First-principles data

Hg5Se2Te3 (C2), -1.5% biaxial strain in the (001) plane
functional: PBE
d_max from Hg to its first coordination shell: 2.876 Å
relative change in the (001) interplanar spacing: 1.742 %

Pb8HgAu (C222, no. 21), -3% isotropic strain within the (010) plane
functional: PBE
d_max from Hg to its first coordination shell: 3.178 Å
relative change in the (010) interplanar spacing: 3.791 %

HgCd2MgSe4 (Pmm2, no. 25), -1.5% [010] uniaxial strain
functional: PBE
d_max from Hg to its first coordination shell: 2.705 Å
strain averaged over the two transverse directions: 0.504 %